[RPBE//rev-vdW-DF2] dissociation of Mo(HF)(NH)F5* into Mo(NH)F5* and HF* on Mo/N-terminated β-Mo2N(001) (remark: this method puts whole depositions too far uphill; a bond is so stretched that an adsorbate may be little more than its pieces): Δ_rE for separately adsorbed species = -0.12 eV
[r2SCAN-D4//ωB97X-D3(BJ)] reaction CHFI(g) → CFI(g) + H(g) (remark: not checked against measurements): bond dissociation energy D_0 = 3.45 eV
[r2SCAN on r2SCAN+rVV10 geometries] hydroxylated m-ZrO2(-111) at a bridging OH coverage of 4.5 nm⁻², C atom (in C6H4N3; bonded to N and 2 C; one of 2 alike) of reacted benzotriazole (split into C6H4N3 (on Zr) and H (on O)), adsorption density 0.75 nm⁻² (remark: other products may be lower): ground-state Bader charge of C = 0.46 e, net Bader charge of the core-ionized carbon atom, core-hole charge included = -0.83 e, adsorbate Bader electron gain in the core-hole state (overstates charge transfer) = 0.15, peak-to-peak variation of the initial-state carbon 1s shift among like atoms = 0.06 eV
[RPBE//rev-vdW-DF2] loss of one H atom from adsorbed SiH2CH3 to the Co/Si-terminated CoSi(100) surface, leaving SiHCH3* and H* (remark: not checked against measurements): Δ_rE for separately adsorbed species = -0.06 eV
[r2SCAN+rVV10] TiN(111):NH (one NH in each N site of the next layer to grow), reaction N-H* + MoCl5 → N-MoCl4* + HCl, cell footprint 0.93 nm²: d_Mo-N (new bond, product state) = 2.51 Å
[ωB97M-V/C-PCM//B3LYP-D4] Si-N cleavage reaction in the SiN_x wet etch by aqueous HF (model cluster Si(NH2)3-NHSi(OH)3), 3 additional explicit water molecules, 1 M etchant, associative mechanism (remark: this method missed its lab check): free energy of the pre-reaction complex with respect to the isolated reactants at 25 °C = -6.6 kJ mol⁻¹, ΔG of TS1 for Si-F bond formation at 25 °C with respect to the separate reactants = 8.3 kJ mol⁻¹, relative free energy ΔG of the adduct IM1 at 25 °C (separated reactants taken as zero) = -45.4 kJ mol⁻¹, free energy of the hydrogen-transfer transition state TS2 with respect to the isolated reactants at 25 °C = -6.0 kJ mol⁻¹, free energy of intermediate 2 (an adduct) with respect to the isolated reactants at 25 °C = -23.9 kJ mol⁻¹, G(TS3, H transfer) − G(isolated reactants) at 25 °C = -5.7 kJ mol⁻¹
[HSE06 on r2SCAN+rVV10 geometries] polar orthorhombic Hf0.5Zr0.5O2 with Ge substituting for 6.25% of the cations, (111) film, +1% biaxial strain, Hf15Zr15Ge2O64 SQS cell, homogeneous polarization switching via the tetragonal phase (remark: the tetragonal structure is distorted): calculated energy band gap (at the transition state) = 5.72 eV
[r2SCAN with HSE06 band edges] zinc-blende AlAs [F-43m], Ni on Al's site (remark: less sure for a partly filled d or f shell; a charge may not be stable; this method missed its lab check): (2-/-) CTL above the VBM = 2.04 eV, (2-/-) CTL below the CBM = 0.05 eV
[HSE06 ΔSCF on r2SCAN geometries] amorphous Ga-Zn oxide (Ga:Zn = 2:1), O atom (neighbours Ga at 1.86 Å (which has 4 O), Zn at 1.95 Å (5 O), Ga at 2.03 Å (4 O), Ga at 2.09 Å (5 O); 3.92 Å from the defect) at an O vacancy holding two H (charge 0; as two H on metals; the missing O was bonded to 3 Ga; nearest metals Ga at 1.9 Å, Ga at 2.0 Å, Ga at 2.4 Å, Ga at 3.3 Å and Ga at 3.4 Å) (remark: not checked against measurements; a learned potential made the glass): O 1s core-level shift (CLS) from the mean O binding energy in the pristine film = 0.14 eV
[r2SCAN with spin–orbit coupling + Boltzmann transport with a constant mean free path] C15 SrPd2, r2SCAN-optimized geometry (remark: not checked against measurements): [ρ(B) − ρ(0)]/ρ(0) (orbital, B ⊥ J, mean of three axes, Bλ = 100 T nm) = 1.3 %, [ρ(B) − ρ(0)]/ρ(0) (orbital, B ⊥ J, mean of three axes, Bλ = 1000 T nm) = 62 %, longitudinal orbital MR ratio [ρ(B) − ρ(0)]/ρ(0) at Bℓ = 100 T nm, three-axis mean = 0.35 %, longitudinal orbital MR ratio [ρ(B) − ρ(0)]/ρ(0) at Bℓ = 1000 T nm, three-axis mean = 7.7 %
[rev-vdW-DF2] Ta((CH3)3CNH2)N adsorbed on N-terminated ε-TaN(10-11): d(Ta_ads–N_surf), shortest = 2.18 Å, shortest adsorbate-surface Ta-Ta bond length = 2.67 Å, d(N_ads–Ta_surf), shortest = 2.06 Å, r(C–C) within the adsorbate = 1.53 Å, longest Ta–N bond in the adsorbed species = 2.28 Å, C-N bond length of the adsorbed species = 1.50 Å
[HSE06 ΔSCF] Al2O3/GaN(0001) interface, O atom (bonded to 3 Al at 1.72 to 1.89 Å; 3.7 Å from the defect's centre; 2.9 Å into the amorphous Al2O3 from the interface at the Ga face (0001) of GaN) at an O vacancy (charge 0; 2.7 Å into the amorphous Al2O3 from the interface at the Ga face (0001) of GaN) in a stack (remark: atoms' shifts narrowly missed their lab check; one small model of the interface; the glass has partly ordered): core-level shift (CLS) of O 1s from its mean binding energy inside the pristine (defect-free) amorphous Al2O3 = -0.68 eV
[HSE06 on r2SCAN geometries] a-InGaZnO4 cooled at a rate of 270 × 10¹² K/s, O atom (bonded to 2 In, 1 Ga and 1 Zn; 3.50 Å from the defect) at an O vacancy (charge +2; the missing O was bonded to 3 In and 1 Zn; nearest metals In at 1.8 Å, Zn at 2.2 Å, In at 2.4 Å, In at 2.6 Å and Zn at 3.3 Å) (remark: such values missed their lab check; a learned potential made the glass; includes a lasting rearrangement of the glass): C_Q(¹⁷O) = 4.05 MHz
[r2SCAN+rVV10//rev-vdW-DF2] the reaction Al(CH3CH(CH2)CH3)2(dmap)* → Al(CH3CH(CH2)CH3)(dmap)* + CH3CH(CH2)CH3* on Al/Ni-terminated NiAl(110), dmap: 1-dimethylamino-2-propoxide (remark: this method puts whole depositions too far uphill): Δ_rE for separately adsorbed species = -0.23 eV
[RPBE] S segregant at the N-terminated Cu(111)/TiN(111) coincidence interface, solute coverage 1 atom per 0.66 nm², 4:3 coincidence cell, 30° rotation, TiN strained -2.4% and -2.4% (remark: the same calculation in r2SCAN missed its lab check; an idealized interface, with no sites tried inside the TiN): Rice-Wang strengthening energy per solute atom (positive = strengthening, negative = embrittling), solute remaining on the TiN surface = -0.16 eV
[transition-state theory on rev-vdW-DF2//r2SCAN+rVV10] AlN(10-10) terminated by Al–NH2 and N–H groups (one per surface Al and N, respectively), reaction N-AlMe(OiPr)* + N → N-Al(OiPr)(CH2)* + NH (hydrogen abstraction by a radical; following N-H* + AlMe2(OiPr) → N-AlMe(OiPr)* + CH4; the grafted Al is bonded to one N and one NH2 of the surface), calculated in a cell of 0.93 square nanometers (remark: not checked against measurements; the products lie above the transition state): log10 k for the surface reaction of the adsorbed reactant (k in s⁻¹, 300 °C) = 7.7, log10 k for the surface reaction of the adsorbed reactant (k in s⁻¹, 400 °C) = 8.5
[B3LYP-D4/C-PCM with no outer waters] [Ga(NH3)4(H2O)2]³⁺ dissolved in water, singlet octahedral complex: Ga–N distance to coordinated ammonia = 2.054 Å, Ga–O(water) bond distance = 2.121 Å
[optB88-vdW//rev-vdW-DF2] reaction Ru(MeCp)2* + O* → Ru(MeCp)* + cyclo[C(CH3)(O)CHCHCHCH]* on Ru(0001) (remark: this method puts whole depositions too far uphill): Δ_rE for separately adsorbed species = -0.84 eV
[scalar-relativistic r2SCAN] isolated neutral Ti–Cu diatomic system, unrestricted formalism, lowest electronic state obtained: ⟨S²⟩(R = 1.1 Å) = 3.77, ⟨S²⟩(R = 1.2 Å) = 3.78, ⟨S²⟩(R = 1.3 Å) = 3.78, ⟨S²⟩(R = 1.4 Å) = 3.77, ⟨S²⟩(R = 1.5 Å) = 3.76, ⟨S²⟩(R = 1.6 Å) = 3.77
[PBEsol + Boltzmann transport with a constant mean free path] orthorhombic YRhGe [Pnma, no. 62], r2SCAN cell and atomic positions, with c > a > b (remark: the same calculation in r2SCAN missed its lab check): ordinary Hall coefficient for B ∥ a and ω_cτ ≪ 1 at 295 K (R_H < 0 for electrons) = 3.00 ×10⁻¹⁰ m³/C, ordinary low-field Hall coefficient R_H for B ∥ b at 295 K (negative for electrons) = 2.24 ×10⁻¹⁰ m³/C, weak-field ordinary Hall constant at 295 K for a c-axis field (positive if hole-like) = -3.78 ×10⁻¹⁰ m³/C, direction-averaged initial slope dρ_H/dB of the ordinary Hall resistivity at 295 K (negative if electron-like) = 0.486 ×10⁻¹⁰ m³/C
[optB88-vdW//r2SCAN+rVV10] amorphous HfO2 with 6.7 OH/nm², H2O adsorbed on a full inhibitor layer of butylphosphonic acid (bound by BuPO3H2 + OH* → PC4H10O3* + H2O; 3.3 per nm²), cell footprint 1.19 nm² (remark: r2SCAN+rVV10 missed its lab check on layers' densities and losses; includes a rearrangement of the surface; one patch of a glass that a learned potential made): molecular adsorption energy, E(surface + molecule) − E(surface) − E(molecule) = -0.81 eV
[optB86b-vdW] 5-layer stack of WS2 in AbA BcB AbA BcB CbC stacking, stacking sequence read from the bottom up, capital letters denote anions (remark: not checked against measurements): lattice constant set equal to that of the freestanding monolayer = 3.168 Å, interlayer binding energy per interface = 25.18 meV Å⁻², potential step (top vacuum minus bottom vacuum) = -57.5 mV, 2D electric polarization along the upward surface normal = -0.509 pC/m
[r2SCAN] amorphous In-Ga-Zn-O (In:Ga:Zn = 1:1:4), Zn atom (bonded to 4 O at 1.92 to 2.09 Å), defect-free, melt-quenched sample 1 (remark: such values missed their lab check; a learned potential made the glass): electric quadrupole interaction constant C_Q(⁶⁷Zn) = 20.1 MHz, η (EFG) = 0.62
[HSE06 (partly with r2SCAN force constants) + T-matrix and Boltzmann transport] beta-Ga2O3 [C2/m, no. 12], interstitial F atom, charge state -1, free-carrier scattering neglected, defect concentration 1 × 10²⁰ cm⁻³ (remark: the same calculation in r2SCAN missed its lab check on dopants that give free carriers; the defect's scattering is probably a little low): average phonon-defect scattering rate at 1.5 THz due to force-constant changes only = 1.4 ns⁻¹, average phonon-defect scattering rate at 2 THz due to force-constant changes only = 7.8 ns⁻¹, average phonon-defect scattering rate at 3 THz due to force-constant changes only = 30 ns⁻¹, average phonon-defect scattering rate at 4 THz due to force-constant changes only = 88 ns⁻¹, average phonon-defect scattering rate at 6 THz due to force-constant changes only = 77 ns⁻¹